Simulation summary

At the r2SCAN meta-GGA level, O vacancy with added N near the amorphous HfO2/amorphous SiO2 interface (a-HfO2 side of interface 1, d = 2.0 Å) (remark: one site in one model; a metastable level in HSE06; the glass itself may hold the carrier; includes a wider rearrangement of the stack; the same calculation in HSE06 missed its lab check) shows a transition level above valence band of amorphous HfO2 (+3/+2) of 0.71 eV.